DFT results

| Crystal | Space group | Method | Result |
|---|---|---|---|
| monoclinic YAuS2 | C2/c | r2SCAN+rVV10 shifted to the HSE06 gap | index of refraction at 589 nm for light polarized 15° from the c-axis 2.56; refractive index for 589 nm light polarised parallel to the b-axis 2.62; refractive index n at 27° from [100] (λ = 589 nm) 2.96 |
| triclinic C28H30N4O4 | P-1 | r2SCAN+rVV10 shifted to the HSE06 gap | index of refraction at 589 nm for light polarized 42° from the c-axis 1.59; refractive index for 589 nm light polarised at an angle of 4° to the b-axis 1.92; refractive index n at 31° from [100] (λ = 589 nm) 2.07 |
| orthorhombic TlCuZrSe2S | Cmcm | r2SCAN shifted to the HSE06 gap | na(589 nm) 3.42; refractive index for 589 nm light polarised parallel to the b-axis 3.23; refractive index along the c axis at 589 nm 4.13 |
| trigonal lithium barium phosphate | P31c | r2SCAN shifted to the HSE06 gap | ordinary refractive index at 589 nm 1.64; refractive index along the c axis at 589 nm 1.66 |